* ScB3N4 in P-6m2, hexagonal: PBE+D2 density of states within about 0.2 eV of the Fermi level 0.134 states/eV per atom